Simulation summary

| crystal | space group | system | theory | remark | result |
|---|---|---|---|---|---|
| InPb4Te5 | I4/mmm | - | DFT (PBE) | doubtful: the k-mesh, or the interpolation on it, may be too coarse | density of states within about 0.2 eV of the Fermi energy 0.165 states/eV per atom |
| S2 Te2 V1 W1 | P3m1 | - | DFT-LDA | - | density of states within about 0.2 eV of the Fermi energy 0.444 states/eV per atom; spin polarization near the Fermi level -31.66 %; highest spin magnetic moment among all atomic sites 0.496 μB |
| Ni1 O3 Sb1 | R-3c | - | DFT (PBEsol) | - | density of states within about 0.2 eV of the Fermi energy 0.459 states/eV per atom |
| Fe2CoNi | Fm-3m | at 12 GPa | DFT (PBEsol) | - | density of states within about 0.2 eV of the Fermi energy 1.446 states/eV per atom; mean Fermi velocity ⟨vF⟩ 1.978 10⁵ m/s; spin polarization near the Fermi level -78.96 %; highest spin magnetic moment among all atomic sites 2.602 μB |
| tantalum nickel silicide (TaNiSi) | F-43m | - | DFT (PBEsol) | - | density of states within about 0.2 eV of the Fermi energy 0.717 states/eV per atom; mean Fermi velocity ⟨vF⟩ 3.877 10⁵ m/s; isotropic shear modulus μ (Hill approximation) 79.32 GPa; Young's modulus E in the Hill approximation 210.5 GPa; single-crystal elastic constant C11 305.3 GPa; single-crystal elastic constant C12 151.4 GPa |
| indium monoselenide | F-43m | - | r2SCAN meta-GGA | - | density of states within about 0.2 eV of the Fermi energy 0.582 states/eV per atom; mean Fermi velocity ⟨vF⟩ 4.891 10⁵ m/s |
| C4 Si1 W3 | P-43m | cell parameters taken from Sn3SiC4 | DFT-LDA | - | density of states within about 0.2 eV of the Fermi energy 0.589 states/eV per atom |
| MnCo2 | P-3m1 | - | DFT (PBE) | - | density of states within about 0.2 eV of the Fermi energy 1.543 states/eV per atom; mean Fermi velocity ⟨vF⟩ 2.878 10⁵ m/s |